Compound & Case & Functional & Remark & Solution energy (taking up bixbyite Dy2O3 and giving off monoclinic HfO2) [eV per Dy] \\
\hline
free-standing Hf0.5Zr0.5O2 slab (parent phase: tetragonal P42/nmc, orientation: (101), cation layers: 6) & Miller indices for a 3.6 × 3.6 × 5.2 Å cell, alternate Hf and Zr planes, bare, 2 Dy_Hf and 1 V_O per 45 Å² of cell area, dopants placed mid-slab & one-shot HSE06 on r²SCAN+rVV10 orbitals and geometries & not checked against measurements; the doped film is only metastable; includes a rearrangement of a face & -0.247 \\